Calculated properties

optB88-vdW gives tetragonal Ni3Zn (I4/mmm) a DOS within ~0.2 eV of EF of 1.216 states/eV per atom, a mean Fermi velocity ⟨vF⟩ of 1.947 10⁵ m/s, a spin polarization near the Fermi level of -52.50 % and a maximum site-projected spin moment of 0.381 μB.